Computed values

## alpha-quartz silicon(IV) oxide, Ge_Si–Va_O complex, total spin moment of 1 μB in the -1 charge state and 0 μB in the -2 charge state
HSE06 hybrid DFT results
remark: the same atoms are lower as another defect
ΔQ (-1/-2): 4.15 amu^½ Å
largest atom displacement on changing charge state, -1/-2: 0.41 Å

## hydroxylated m-HfO2(001) (7.6 bridging OH nm⁻²), reaction O-AlEt2* + H2O → O-AlEt(OH)* + C2H6 (co-reactant's ligand exchange; following O-H* + AlEt3 → O-AlEt2* + C2H6; the grafted Al is bonded to two O of the surface), lateral cell size 1.06 nm²
transition-state theory on rev-vdW-DF2//r2SCAN+rVV10 results
remark: r2SCAN+rVV10 missed its lab check on barriers; the barrier may be largely the molecule's release from another site
base-10 logarithm of the forward reaction rate constant (s⁻¹) from the adsorbed complex at 400 °C: 7.1

## 4H-SiC(0001), with one OH on each top Si atom, N atom (in C6H18N3Ti; bonded to 2 C and Ti; one of 3 alike) of the adsorbed product of the step O-H* + Ti(NMe2)4 → O-Ti(NMe2)3* + HNMe2, coverage 1.02 per nm²
r2SCAN on r2SCAN+rVV10 geometries results
remark: an idealized termination; the product may have lower forms
Q_Bader of N (ground state): -1.25 e
Bader charge on N in the core-hole state, including the charge of the hole: -1.18 e
gain in QTAIM electron population of the adsorbate due to the core hole (exaggerates the charge transfer): 0.16
highest minus lowest initial-state N 1s core-level shift (CLS) among like atoms: 0.16 eV

## α-Al2O3 in R-3c, Rh on Al's site, charge +2, spin 1, about C1 symmetry, nucleus: O with 3 Al at 1.89 to 2.06 Å and 1 Rh at 1.90 Å, 1.9 Å from the atom with the most spin
HSE06 hybrid DFT results
atomic p spin population ρp (PAW sphere): 0.142 electrons

## diamond cubic elemental silicon, pair made of an Au substitutional and a vanadium interstitial defect, charge -1, spin 3/2, about C3v symmetry, nucleus: Si with 4 Si at 2.32 to 2.36 Å, 4.81 Å from the atom with the most spin, mean of 3 alike
DD-PBE0 on HSE06 geometries results
remark: sensitive to the k-mesh
N↑ − N↓ in the atom's Voronoi cell: 0.022 electrons

## beta-gallium sesquioxide, Ca_Ga–Mg_Ga complex, lowest-energy structure taken separately for each charge
HSE06 hybrid DFT results
remark: the pair may not be bound; the supercell may bias an open shell's anisotropy; a charge isn't stable at this strain; not checked against measurements
change in defect formation energy at +2% biaxial strain in the (001) plane for charge state -1, with the Fermi level at the VBM: -728 meV

## gaseous SF4Br, name: bromotetrafluorosulfur
binary-encounter-Bethe (BEB) theory on G0W0 levels//ωB97X-D3(BJ) results
remark: not checked against measurements; a species has a lower, rearranged form
total cross section for ionization by electron impact at 12 eV: 0.0218 Å²
total cross section for ionization by electron impact at 15 eV: 0.675 Å²
total cross section for ionization by electron impact at 20 eV: 2.45 Å²
total cross section for ionization by electron impact at 30 eV: 5.90 Å²
total cross section for ionization by electron impact at 50 eV: 9.42 Å²
total cross section for ionization by electron impact at 70 eV: 10.7 Å²

## reaction MoO(acac)2(OH)* → MoO2(acac)2* + H* on Mo(111), acac: acetylacetonate
optB88-vdW//rev-vdW-DF2 results
remark: this method puts whole depositions too far uphill; close to its periodic image, so may depend on the cell's size
energy of reaction with all species adsorbed separately: 0.24 eV